Simulation summary

Crystal & Space group & Theory & Occupation n_5p per Cs atom & Occupied Cs 5p band centre relative to the VBM [eV] & Occupation n_3d per Zn atom & Occupied Zn 3d band centre relative to the VBM [eV] & Occupation n_3p per Si atom & Occupation n_3p per S atom \\
\hline
Cs$_{2}$ZnSiS$_{4}$ & Fddd & r²SCAN+rVV10 & 6.0 & -7.74 & 10 & -5.86 & 2.2 & 5.0 \\